| Formula | Symmetry | Case | Theory | Remark | Result | experiment |
|---|---|---|---|---|---|---|
| Hf₄TaMo₃Ge₄ | Pm | - | BEEF-vdW | - | E_form -0.5 eV per atom | - |
| K₂HOBr(010) surface | P2₁/m | 8.4 Å film | HSE06 | - | surface energy γ 0.2 J/m2 | - |
| rock-salt titanium carbide | - | - | r2SCAN | - | DOS near EF (about ±0.4 eV) 0.134 states/eV per atom; G_VRH 193.0 GPa; Hill Young's modulus EH 464.8 GPa; c11 523.4 GPa; c12 131.2 GPa; c44 191.0 GPa | shear modulus 186 GPa (face centered cubic), Young's modulus 451 GPa (fcc), C11 500 GPa (cubic, single crystal, 298 K), C12 110 GPa (single crystal), C44 178 GPa (halite, single crystal) |
| Sr₂HFCl₂ | P4̄m2 | point defect V_{Cl}⁰, 24-atom cell | HSE06 | - | mean outward displacement of first-shell atoms from the defect site -0.004 Å; maximum host-atom displacement 0.040 Å | - |
| ordered HfNbS₂.₅Te₁.₅ | Pm | point defect Bi_{Te} (site 3 of 3), 1 in 6 | rev-vdW-DF2 | doubtful: the average over energy may be far from the value at the Fermi level itself, and can even change the other way | DOS near EF (about ±0.4 eV) 0.500 states/eV per atom | - |
| La₃Cu₃Al | P2₁/m | point defect V_{La}⁰ (15-fold site), 28-atom cell, from the pure elements | r2SCAN | - | formation energy E_f 2.1 eV | - |
| ordered Hf₀.₆Ti₀.₄Se₁.₆Te₀.₄ | Cm | nanosheet, 1 layer | rVV10 | - | E_form -1.0 eV per atom | - |
| Ba₂InTaO₆ (barium indium tantalate) | Fm3̄m | point defect Lu_{Ba}, 1 in 8 | PBEsol | doubtful: the result may have an error that comes from the set-up or the analysis | mean distance between the dopant and its 12 nearest neighbours 2.806 Å | - |